compound; space group; system; functional; electronic DOS in a window of about ±0.4 eV centered on the Fermi energy [states/eV per atom]
hexagonal Zr3Nb2MoN6; P-6m2; -; BEEF-vdW; 0.454
NbS; P3m1; Bi substituting for Nb, 1 in 18; r2SCAN; 0.606